{"formula": "reaction 2 RuCp2(g) + 3 SiH4(g) → Ru2Si3(s) + 10 C2H2(g) + 6 H2(g)", "xc": "r2SCAN+rVV10//rev-vdW-DF2", "remark": "this method missed its lab check, putting depositions too far uphill", "electronic reaction energy [eV]": 18.69, "reaction free energy with each gas at 1 bar (200 °C) [eV]": 9.52, "reaction free energy with each gas at 1 bar (300 °C) [eV]": 7.82, "reaction free energy with each gas at 1 bar (400 °C) [eV]": 6.09}
{"formula": "Al(CH₃)₂Cl₂(ads) → Al(CH₃)Cl₂(ads) + CH₃(ads) on mixed-terminated (Al/Sc) Al₃Sc(111)", "xc": "optB88-vdW//rev-vdW-DF2", "remark": "this method puts whole depositions too far uphill", "reaction energy (each species adsorbed separately) [eV]": -0.19}
{"formula": "the gas-phase dissociative ionization e⁻ + GaCl2(OiPr) → GaCl(OiPr)⁺ + Cl + 2 e⁻", "xc": "B2GP-PLYP-D3(BJ)//ωB97X-D3(BJ)", "remark": "not checked against measurements", "thermochemical threshold energy at 0 K [eV]": 11.60}
{"formula": "Si–O bond cleavage in Si(OH)₃-OSiH₃ (a cluster model of SiO₂) by OH⁻ in aqueous solution", "case": "2 further explicit waters, etchant at 1 mol/L, associative path", "xc": "PBE0-D3(BJ)/SMD//B3LYP-D4", "remark": "this method missed its lab check", "Gibbs energy barrier at 25 °C (largest rise from the reactants or any minimum reached first) [kJ/mol]": 56.4, "log10 of the Eyring rate per bond in s⁻¹ (25 °C, 1 mol/L of etchant)": 2.9}
{"formula": "(1̄11) facet of monoclinic ZrO₂ hydroxylated to 4.5 bridging OH sites per nm²", "case": "band of the rock of CH3 bonded to Si (the highest in wavenumber of 3 such; 3 modes per cell) at the reacting site after the step O-H* + SiMe3(NMe2) → O-SiMe3* + HNMe2, 1.3 nm² cell", "xc": "rev-vdW-DF2", "remark": "not checked against measurements; the product may have lower forms", "infrared intensity (per cell, field normal to the surface) [km/mol]": 16}
{"formula": "pristine TiN (100) facet", "case": "surface Ti atom (bonded to 5 N, and to Cl of the adsorbate; 0.1 Å below the adsorbate-free surface's top heavy atom; one of 3 alike) beside reacted Si(nPr)Cl3 (split into C3H7Cl2Si (on Ti) and Cl (on Ti)), coverage 0.86 per nm²", "xc": "PBEsol ΔSCF on r2SCAN+rVV10 geometries", "remark": "its lab check passed, but had no case like this; other products may be lower", "core-level Ti 2p3/2 binding-energy shift (relative to the substrate's own line) [eV]": 0.19}
{"formula": "α-cristobalite SiO2(101) with 4.9 single silanols per nm²", "case": "reaction O-ZrCl3* + NH3 → O-ZrCl2(NH2)* + HCl (co-reactant's ligand exchange; following O-H* + ZrCl4 → O-ZrCl3* + HCl; the grafted Zr is bonded to one O and one OH of the surface), 1.63 nm² cell", "xc": "transition-state theory on rev-vdW-DF2//r2SCAN+rVV10", "remark": "r2SCAN+rVV10 missed its lab check on barriers; the products lie above the transition state", "log10 of the rate constant of crossing the barrier in s⁻¹ (from the adsorbed state, 400 °C)": 1.7}
{"formula": "amorphous In-Ga-Zn oxide (In:Ga:Zn = 1:3:2)", "case": "In atom (bonded to 6 O; 2.85 Å from the defect) at interstitial H (charge -1; as a hydroxyl; nearest metals Zn at 2.5 Å, In at 2.7 Å, Ga at 2.8 Å, In at 2.8 Å and In at 3.0 Å)", "xc": "LAK on r2SCAN geometries", "remark": "such values missed their lab check, which had only other elements; a learned potential made the glass; metals trap two of the electrons, and in HSE06 such forms are almost never as stable as charge +1; includes a lasting rearrangement of the glass", "quadrupole coupling C_Q of ¹¹⁵In [MHz]": 114}
{"formula": "gas-phase dissociation ReO2Me → ReO2 + CH3", "xc": "B2GP-PLYP-D3(BJ)//ωB97X-D3(BJ)", "remark": "not checked against measurements", "bond dissociation energy at 0 K [eV]": 3.53}
{"formula": "gaseous NbFCl", "case": "name: chlorofluoroniobium", "xc": "PBE0-D3(BJ)//ωB97X-D3(BJ)", "remark": "not checked against measurements", "vertical ionization energy [eV]": 8.28, "adiabatic ionization energy [eV]": 8.09, "vertical electron affinity [eV]": 0.89}
{"formula": "fluorite-type NiSi₂", "case": "magnesium substituting for nickel (Mg_Ni)", "xc": "r2SCAN", "remark": "not checked against measurements", "relaxation volume [Å³]": 18.0, "slope of the formation energy with tensile biaxial strain in the (001) plane [meV/%]": -111, "slope of the formation energy with tensile strain under uniaxial stress along [100] [meV/%]": -33}
{"formula": "wet-etch step in which aqueous OH⁻ breaks the Ge-O bond of the SiGe oxide model GeF₃-OSiH₃", "case": "3 further explicit waters, etchant at 1 mol/L, associative path", "xc": "r2SCAN-D4/SMD//B3LYP-D4", "remark": "this method missed its lab check; rough, as its top isn't a saddle", "Gibbs energy barrier at 25 °C (largest rise from the reactants or any minimum reached first) [kJ/mol]": 35.6, "log10 of the Eyring rate per bond in s⁻¹ (25 °C, 1 mol/L of etchant)": 6.6}